With PBEsol, we obtain for AlB2-type vanadium diboride (remark: without LO-TO splitting) a highest phonon wavenumber at q = 0 (without LO–TO splitting) of 945 cm^-1. Calculations on Hf2MnFeIr2Al2 (P-4m2) with PET-OMat-S (machine-learned potential) (remark: without LO-TO splitting) yield a highest phonon wavenumber at q = 0 (without LO–TO splitting) of 312 cm^-1.